First-principles data

| crystal | symmetry | system | functional | remark | WF [eV] |
|---|---|---|---|---|---|
| Hf<sub>3</sub>ZrC<sub>2</sub>Sn<sub>2</sub>(11-20) slab | P3m1, trigonal | 8.3 Å film | r2SCAN+D3(BJ)-ATM | - | 3.7 |
| Pd<sub>8</sub>AuSn<sub>2</sub>(001) slab | Immm, orthorhombic | 12.0 Å film | hybrid DFT (HSE06) | - | 4.8 |
| Bi<sub>2</sub>Sb<sub>2</sub>S<sub>3</sub>Te<sub>3</sub> | - | neutral bismuth on the tellurium site (next to 2 Bi and 1 Sb) in a sheet, 20-atom cell | TASK | doubtful | 5.1 |
| Ni<sub>2</sub>Cu(010) slab | C2/c, monoclinic | 8.6 Å film | hybrid DFT (HSE06) | doubtful | 4.5 |
| YPd<sub>3</sub>Au<sub>4</sub>(100) slab | Immm, orthorhombic | 7.9 Å film | hybrid DFT (HSE06) | - | 4.4 |
| V<sub>2</sub>Ru(11-20) slab | P-3m1, trigonal | 10.3 Å film | hybrid DFT (HSE06) | - | 4.5 |
| Zr<sub>3</sub>Ir<sub>2</sub>NiZnAl<sub>2</sub>(010) slab | Amm2, orthorhombic | 12.2 Å film | DFT (PBEsol) | - | 4.1 |
| Sc<sub>8</sub>C<sub>2</sub>O(110) slab | C2/m, monoclinic | 16.8 Å film | HSEsol | - | 3.0 |
| LuRe<sub>2</sub>(10-10) slab | P6<sub>3</sub>/mmc, hexagonal | 4.6 Å film | HSEsol | - | 3.4 |
| UHg<sub>2</sub>(10-10) slab | P6/mmm, hexagonal | 13.2 Å film | DFT (PBEsol) | - | 4.5 |
| EuCrO3 | - | (001) film, about 8 Å thick | DFT (r2SCAN) | not the ground state | 4.8 |
| TaMoB(001) slab | Cmcm, orthorhombic | 6.3 Å film | r2SCAN+rVV10+SOC | - | 3.9 |